First-principles data

CaRuO4 in I4_1/a, +0.5% equibiaxial strain in (001) by PBEsol+SOC => total magnetic moment per atom 0.00 Bohr magnetons per atom
KSc2FeO6 in R-3 by DFT-HSE06 => total magnetic moment per atom 0.30 Bohr magnetons per atom
GdScO3 in Pnma, -1% uniaxial strain along [001] by DFT-HSE06 => total magnetic moment per atom 1.40 Bohr magnetons per atom
FeCo3Ni2Zn2N2 in Fmmm by DFT-HSE06 => total magnetic moment per atom 0.74 Bohr magnetons per atom